First-principles data

[PBEsol+DMFT] Ta4Cr3C7 (R3): maximum dynamically screened moment of a d shell in the paramagnetic state = 1.743 μ_B, maximum instantaneous local moment of a d shell = 2.478 μ_B
[PBEsol+DMFT] Ti3Pt3Ge2Si (P-62m): maximum dynamically screened moment of a d shell in the paramagnetic state = 0.164 μ_B, maximum instantaneous local moment of a d shell = 1.646 μ_B, m*/m_band = 1.177
[PBEsol+DMFT] AlCoMnPt (#216): maximum dynamically screened moment of a d shell in the paramagnetic state = 3.689 μ_B, maximum instantaneous local moment of a d shell = 3.823 μ_B
[PBEsol+DMFT] Fe₁₀Si (#12): maximum dynamically screened moment of a d shell in the paramagnetic state = 2.107 μ_B, maximum instantaneous local moment of a d shell = 2.493 μ_B